| Formula | Symmetry | System | Method | Remark | Highest zone-center phonon frequency [cm-1] |
|---|---|---|---|---|---|
| MnIrTe | F-43m, #216 | - | r2SCAN | without LO-TO splitting | 186 |
| MoNiCu2 | P4mm, #99 | - | LDA | without LO-TO splitting | 296 |
| La2NiZn | Amm2, #38 | +3% biaxial (001) strain at constant perpendicular cell length | r2SCAN | without LO-TO splitting | 156 |
| Zn2Pb3Te5 | I-4m2, #119 | keeping the Zn2Hg3Te5 lattice | r2SCAN | without LO-TO splitting | 221 |
| CdAg6Al | P-6m2, #187 | - | PBEsol | without LO-TO splitting | 199 |
| NaLiSeO4 | I-4, #82 | - | PBEsol | without LO-TO splitting | 847 |
| scandium arsenate (ScAsO4) | P21/c, #14 | - | PET-OMAD-S (machine-learned potential) | without LO-TO splitting | 754 |
| Cd2Mg3S2Te3 | R3m, #160 | - | PET-MAD-S 1.6 (machine-learned potential) | without LO-TO splitting | 315 |
| KCaSb | P4/nmm, #129 | - | PBEsol | without LO-TO splitting | 202 |
| OsGa3 | P42/mnm, #136 | 9 GPa | PBEsol | without LO-TO splitting | 337 |
| Be2Zn3CdSe2Te4 | C2, #5 | under uniaxial strain of +2% in the [100] direction, other dimensions fixed | HSE06 | without LO-TO splitting | 456 |
| Pb4ZnS4Se | R3m | - | r2SCAN | without LO-TO splitting | 246 |
| Zr2PdSb3 | P-4m2, #115 | (001) biaxial strain, ε = +3% | HSE06 | without LO-TO splitting | 186 |
| Zr3N2 | R-3m, #166 | - | PET-OMat-S (machine-learned potential) | without LO-TO splitting | 455 |
| LiIn2SbTe2 | I-4m2, #119 | (110) biaxial strain, ε = -1.5% | PBEsol | without LO-TO splitting | 352 |
| HfBi2 | P4/nmm | - | r2SCAN | without LO-TO splitting | 149 |